First-principles data

InTiSbO6 in P-31c / r2SCAN / distance to the next valence band: 0.00 eV
CaErAgTe3 in P2_1/m / r²SCAN+rVV10 / distance to the next valence band: 0.10 eV
CH7N7O4 in P-1 / r²SCAN+rVV10 / distance to the next valence band: 0.17 eV
C12H12N2O6 in P-1 / r²SCAN+rVV10 / distance to the next valence band: 0.01 eV
Sr2MgP2 in Ibam / r²SCAN+rVV10 / distance to the next valence band: 0.21 eV
Ra2B2O5 in P-1 / r2SCAN / distance to the next valence band: 0.09 eV
olivine-type Mg2SnS4 / r2SCAN / distance to the next valence band: 0.00 eV
C16H20N8O8Zn in P-1 / r²SCAN+rVV10 / distance to the next valence band: 0.08 eV
AgScSe2 in P-3m1 / r2SCAN / distance to the next valence band: 0.00 eV
RbHCl2 in R-3m / r²SCAN+rVV10 / distance to the next valence band: 0.00 eV
K(H2SO4)(HSO4) in P2_1/c / r2SCAN / distance to the next valence band: 0.00 eV
Zr(O2)(SO4) in Pnma / r2SCAN / distance to the next valence band: 0.00 eV